Computed values

r2SCAN predicts that ScNi4Ge2 in P42/mnm has an average Sc Bader charge of 1.62 e, an average Ni Bader charge of -0.22 e and an average Ge Bader charge of -0.36 e.
r2SCAN gives Ca₄NiZn₃ in Pmm2, no. 25 an average Ca Bader charge of 1.29 e, an average Ni Bader charge of -1.47 e and an average Zn Bader charge of -1.24 e.
r²SCAN+U gives K3UI2Br6 in C2/m an average K Bader charge of 0.86 e, an average U Bader charge of 2.30 e, an average I Bader charge of -0.78 e and an average Br Bader charge of -0.55 e.
r²SCAN+rVV10 predicts that C₁₃H₁₄CuN₄O₂S in P1̄, no. 2 has an average Cu Bader charge of 0.97 e, an average C Bader charge of 0.31 e, an average O Bader charge of -1.21 e, an average N Bader charge of -1.06 e, an average H Bader charge of 0.13 e and an average S Bader charge of -0.28 e.
r²SCAN+U predicts that CsAg₂CeCl₆ in R3̄, no. 148 has an average Cs Bader charge of 0.91 e, an average Ag Bader charge of 0.61 e, an average Ce Bader charge of 2.10 e and an average Cl Bader charge of -0.70 e.
r2SCAN predicts that Y₂CuAu₃ in P4mm, no. 99 has an average Y Bader charge of 1.76 e, an average Cu Bader charge of -0.39 e and an average Au Bader charge of -1.04 e.
r2SCAN gives Sc4PdAg in F-43m an average Sc Bader charge of 1.25 e, an average Pd Bader charge of -2.51 e and an average Ag Bader charge of -1.89 e.
r²SCAN+rVV10 gives MgSn₃Br₈ in C222, no. 21 an average Mg Bader charge of 1.71 e, an average Sn Bader charge of 1.19 e and an average Br Bader charge of -0.66 e.
r2SCAN gives Sr₂RhPd₃As₄ in P4̄m2, no. 115 an average Sr Bader charge of 1.43 e, an average Rh Bader charge of -0.35 e, an average Pd Bader charge of -0.40 e and an average As Bader charge of -0.32 e.
r²SCAN+rVV10 gives Hg₂TeBr₃ in P2₁/c, no. 14 an average Hg Bader charge of 0.52 e, an average Te Bader charge of 0.31 e and an average Br Bader charge of -0.45 e.
r²SCAN+rVV10 predicts that K₂ZnSnTe₄ in I4̄2m, no. 121 has an average K Bader charge of 0.79 e, an average Zn Bader charge of 0.60 e, an average Sn Bader charge of 0.81 e and an average Te Bader charge of -0.75 e.
r2SCAN gives TiP₄O₁₂ in C2/c, no. 15 an average Ti Bader charge of 2.48 e, an average P Bader charge of 3.88 e and an average O Bader charge of -1.50 e.
r²SCAN+rVV10 gives C10H22N2O4Zn in C2/c an average N Bader charge of -1.11 e, an average H Bader charge of 0.04 e, an average Zn Bader charge of 1.29 e, an average C Bader charge of 0.51 e and an average O Bader charge of -1.27 e.
r2SCAN gives NASICON-type PbZr₄(PO₄)₆ an average Pb Bader charge of 1.57 e, an average Zr Bader charge of 2.82 e, an average P Bader charge of 3.91 e and an average O Bader charge of -1.51 e.
r²SCAN+rVV10 gives Rb₃AgHg₂Cl₈ in P3̄m1, no. 164 an average Rb Bader charge of 0.89 e, an average Ag Bader charge of 0.66 e, an average Hg Bader charge of 0.85 e and an average Cl Bader charge of -0.63 e.
r2SCAN predicts that Sc3Cu4Ge2 in P-62m has an average Sc Bader charge of 1.57 e, an average Cu Bader charge of -0.48 e and an average Ge Bader charge of -1.39 e.
r2SCAN gives La2RuIr3Sb4 in P-4m2 an average La Bader charge of 1.61 e, an average Ru Bader charge of -0.51 e, an average Ir Bader charge of -1.26 e and an average Sb Bader charge of 0.27 e.
r2SCAN gives PdAu₂Zn₆ in C2/m, no. 12 an average Pd Bader charge of -0.67 e, an average Au Bader charge of -0.68 e and an average Zn Bader charge of 0.34 e.
r²SCAN+U predicts that Cs₂RbVF₆ in R3̄m, no. 166 has an average Cs Bader charge of 0.92 e, an average Rb Bader charge of 0.90 e, an average V Bader charge of 2.11 e and an average F Bader charge of -0.81 e.
r2SCAN predicts that Ti₈CN₄ in P4̄m2, no. 115 has an average Ti Bader charge of 1.23 e, an average C Bader charge of -2.06 e and an average N Bader charge of -1.95 e.
r2SCAN predicts that HfTi₃Ni₂ in Cmcm, no. 63 has an average Hf Bader charge of 0.55 e, an average Ti Bader charge of 0.87 e and an average Ni Bader charge of -1.59 e.
r2SCAN gives Hf3V2Ge3 in P63/mcm an average Hf Bader charge of 1.19 e, an average V Bader charge of 0.74 e and an average Ge Bader charge of -1.68 e.
r2SCAN gives Ti4InGe7 in I-4m2 an average Ti Bader charge of 1.28 e, an average In Bader charge of 0.04 e and an average Ge Bader charge of -0.74 e.
r²SCAN+rVV10 gives LiCdTeI in R3m, no. 160 an average Li Bader charge of 0.89 e, an average Cd Bader charge of 0.64 e, an average Te Bader charge of -0.76 e and an average I Bader charge of -0.77 e.
r2SCAN predicts that Pd₂Zn₅ in P4/mbm, no. 127 has an average Pd Bader charge of -0.60 e and an average Zn Bader charge of 0.24 e.
r²SCAN+rVV10 gives AlC₃NH₈Cl₂ in P1̄, no. 2 an average N Bader charge of -1.62 e, an average H Bader charge of 0.03 e, an average Al Bader charge of 2.46 e, an average C Bader charge of 0.18 e and an average Cl Bader charge of -0.82 e.
r2SCAN predicts that Hf₄Mn₃Ru in P4/mmm, no. 123 has an average Hf Bader charge of 1.20 e, an average Mn Bader charge of -1.05 e and an average Ru Bader charge of -1.65 e.
r²SCAN+U+rVV10 gives CsPbFe₂Br₈ in Cm, no. 8 an average Cs Bader charge of 0.88 e, an average Pb Bader charge of 1.21 e, an average Fe Bader charge of 1.31 e and an average Br Bader charge of -0.59 e.
r²SCAN+U predicts that Na₂Ni₃Cl₈ in R3̄m, no. 166 has an average Na Bader charge of 0.89 e, an average Ni Bader charge of 1.19 e and an average Cl Bader charge of -0.67 e.
r²SCAN+rVV10 predicts that C10H14 in P21/c has an average C Bader charge of -0.02 e and an average H Bader charge of 0.02 e.
r²SCAN+rVV10 gives Tm(OH)₂Cl in P2₁/m, no. 11 an average Tm Bader charge of 2.25 e, an average O Bader charge of -1.33 e, an average H Bader charge of 0.59 e and an average Cl Bader charge of -0.77 e.
r2SCAN predicts that MgSiTeO₆ in P3̄1c, no. 163 has an average Mg Bader charge of 1.79 e, an average Si Bader charge of 3.32 e, an average Te Bader charge of 3.47 e and an average O Bader charge of -1.43 e.